| Compound | Space group | System | Theory | VBM depth below vacuum [eV] |
|---|---|---|---|---|
| PbLiCsSe2(110) surface | C2/m | 8.6 Å slab | HSE03+SOC | 4.23 |
| Sn2CaTe3 | - | (001)-cut slab, ~13 Å thick ({110} of the parent cubic lattice) | LDA | 4.96 |
| PbCdOCl2 | P21/c | (001) surface, 8.9 Å film | HSE | 7.40 |
| Zn2MgO3(110) surface | C222_1 | 12.9 Å slab | GGA-PBEsol | 6.15 |
| Sc2CF2 | P-3m1 | two-dimensional structure, 2 monolayers | r2SCAN+rVV10 | 5.16 |
| Lu2O2Se | P63/mmc | (11-20) surface, 7.4 Å film | r2SCAN+D3(BJ) | 5.24 |
| ZrCa2O4(010) surface | Pbam | 19.6 Å slab | r2SCAN+D3(BJ)-ATM | 5.07 |
| MgPb4Se5 | C2/m | (100) surface, 12.2 Å film | GGA-PBEsol | 4.38 |